First-principles data

La3AuGa2 (space group P4/mmm) by rMS-RPBEl → density of electronic states g(E) within roughly 0.2 eV on either side of the Fermi level 0.908 states/eV per atom
SnPt8 (space group #139) by PBEsol → average volume per atom 15.4 Å3/atom
NbZr2HfN4 (space group #10), O-for-N substitution (next to 2 Hf, 1 Nb and 3 Zr), 1/16 substitution by PBEsol → substitution energy E_sub -1.27 eV
ordered GaTe0.375Se0.5S0.125 (space group #1), As-for-Se substitution (site 3 of 4), 1/8 substitution by HSE06+D3(BJ) (remark: doubtful: the cell isn't fully relaxed) → computed widest band gap in the vicinity of the Fermi level 0.850 eV, computed HOMO-LUMO energy gap ΔE_HL 0.000 eV, net μ_spin per cell 0.500 μ_B, maximum local spin moment 0.114 μ_B